First-principles data

## B$_{4}$MnV (space group Pmmm), neutral manganese vacancy defect (Va$_{\mathrm{Mn}}$), periodic cell with 24 atoms
GGA-PBE results
average DOS within approximately ±0.4 eV of the Fermi level: 0.408 states/eV per atom
degree of spin polarisation around E$_{F}$: 6.53 %
cell spin magnetic moment: 4.161 μB
maximum atom-resolved spin moment: 2.022 μB

## In (space group Im$\bar{3}$m)
GGA-PBEsol results
a: 3.705 Å
density ρ: 7.495 g/cm3
mean nearest-neighbour (NN) spacing: 3.209 Å
shortest interatomic contact: 3.209 Å
observed: In (face-centred tetragonal, I4/mmm): density 7.31 g/cm³ (293 K)

## SeTeTi (space group P3m1), atomically thin sheet, layer count 3
r2SCAN+rVV10 results
remark: doubtful
vacuum work function: 4.84 eV

## wurtzite AlP (space group P63mc), (11-20) surface, 9.7 Å film
WC results
calculated electronic band gap: 1.81 eV
observed: bulk AlP (F-43m): band gap 2.45 eV (300 K)

## BrCu$_{2}$Se (space group R3m)
GGA-PBEsol results
a: 3.853 Å
c: 19.55 Å
density ρ: 5.670 g/cm3
mean nearest-neighbour (NN) spacing: 2.340 Å
shortest interatomic contact: 2.293 Å

## F$_{3}$GeTl (space group P2$_{1}$/m)
rev-vdW-DF2 results
atomic volume: 19.7 Å^3/atom

## bulk Janus 3R-MoSSe
WC results
m$_{e}$*: 0.59 m0

## (100)-oriented AgCuIn$_{2}$S$_{4}$ surface (space group I$\bar{4}$), 11.2 Å slab
PBE+D3(BJ) results
electron affinity: 4.01 eV